Computed values

| crystal | space group | functional | shear modulus G [GPa] | E-modulus [GPa] | ν | ρ$_{calc}$ [g/cc] | bulk modulus [GPa] | elastic anisotropy (universal index) |
|---|---|---|---|---|---|---|---|---|
| Sr$_4$P$_2$Te | Fd$\bar{3}$m | r2SCAN+rVV10 | 5.8 | 16.5 | 0.42 | 3.26 | 32.7 | 5.8 |